Calculated properties

The reaction H2O → OH* + H* (dissociative adsorption) on clean Ag(111) (1.15 nm² simulation cell) was studied in r2SCAN+rVV10, where its TS bond length of the H–O bond that is cleaved equals 1.57 Å and its lower bound on the TS imaginary frequency equals 1087 cm-1. Within r2SCAN+rVV10, the reaction O-H* + O-La(OH)2* → (O)2La(OH)* + H2O (condensation; following O-H* + LaCp3 → O-La(C5H5)2* + CpH and then O-La(C5H5)2* + H2O → O-La(C5H5)(OH)* + CpH and then O-La(C5H5)(OH)* + H2O → O-La(OH)2* + CpH; the grafted La is bonded to one O and two OH of the surface) on hydroxylated hexagonal La2O3(0001) with a surface OH concentration of 10.0 × 10¹⁴ cm⁻² (1.20 nm² simulation cell) is found to have a d(H–O) at the TS (bond formed) of 1.08 Å, a TS bond length of the O–H bond that is cleaved of 1.42 Å, a R(La-O) in the transition-state geometry, shorter of the two bonds broken of 2.61 Å, a R(La-O) in the transition-state geometry, longer of the two bonds broken of 4.04 Å and a lower bound on the TS imaginary frequency of 57 cm-1.